First-principles data

* amorphous InGaZnO4 of low density (5.24 g/cm³), O atom (bonded to 2 In and 1 Zn at 1.97 to 2.14 Å), defect-free, quenched sample 3: r2SCAN (remark: such values missed their lab check; a learned potential made the glass) NQCC C_Q for ¹⁷O -3.58 MHz, η (EFG) 0.48